Calculated properties

CrPaS6Sr2 [P2_1/c, #14], 600 K by r2SCAN meta-GGA => median mean free path of heat carriers 23 nm, median vg (heat carriers) 2.4 km/s, τ_median of heat-conducting phonons 7.5 ps